A neutral Au antisite on the In site in Au4In (space group C2/m) (periodic cell with 30 atoms) was studied in GGA-PBEsol, where its electronic density of states near the Fermi level (within about 0.4 eV) equals 0.319 states/eV per atom.
Y4Zn3Sn (space group R-3m) was studied in r²SCAN, where its electronic density of states near the Fermi level (within about 0.4 eV) equals 0.597 states/eV per atom.
Within BLYP, In substituting for Pd in CaPdRuGe2 (space group I-4m2) (1 in 5) is found to have an electronic density of states near the Fermi level (within about 0.4 eV) of 0.512 states/eV per atom.
Within r²SCAN, BaCaGa2Si2 (space group P63/mmc) is found to have an electronic density of states near the Fermi level (within about 0.4 eV) of 0.367 states/eV per atom.
Within optPBE-vdW, an Ir substitutional on Co (8-fold site) in FeCo4Ga3 (space group R-3m) (1 out of 16) is found to have an electronic density of states near the Fermi level (within about 0.4 eV) of 0.577 states/eV per atom, a spin polarization around the Fermi energy of -0.15 %, a net spin magnetization integrated over the cell of 20.62 Bohr magnetons and a maximum spin magnetic moment on a single atom of 2.758 Bohr magnetons.
Within BEEF-vdW, Ba5In2Sn (space group Fmmm) is found to have an electronic density of states near the Fermi level (within about 0.4 eV) of 1.143 states/eV per atom.
Within HISS, TiMo5Al2 (space group R-3m) is found to have an electronic density of states near the Fermi level (within about 0.4 eV) of 0.849 states/eV per atom.
Within HISS, Gd4Sb3 (space group I-43d) is found to have an electronic density of states near the Fermi level (within about 0.4 eV) of 0.255 states/eV per atom, a spin polarization around the Fermi energy of 74.99 % and a maximum spin magnetic moment on a single atom of 7.455 Bohr magnetons.
Nb2CoPtGe2 (space group Pmc21) was studied in LDA, where its electronic density of states near the Fermi level (within about 0.4 eV) equals 0.618 states/eV per atom.
Ta2W3S8Se2 (space group Cm) was studied in r²SCAN, where its electronic density of states near the Fermi level (within about 0.4 eV) equals 0.219 states/eV per atom.
A neutral Fe vacancy (site 3 of 4) in rhombohedral Y2Fe17N3 (space group R-3m) (44-atom cell) was studied in GGA-PBEsol, where its electronic density of states near the Fermi level (within about 0.4 eV) equals 0.981 states/eV per atom, its spin polarization around the Fermi energy equals -7.32 %, its net spin magnetization integrated over the cell equals 69.04 Bohr magnetons and its maximum spin magnetic moment on a single atom equals 2.543 Bohr magnetons.
A Ge substitutional on C (site 1 of 2) in ZrTa4C3 (space group P6_3/mmc) (5.56% Ge doping) was studied in rSCAN, where its electronic density of states near the Fermi level (within about 0.4 eV) equals 0.476 states/eV per atom.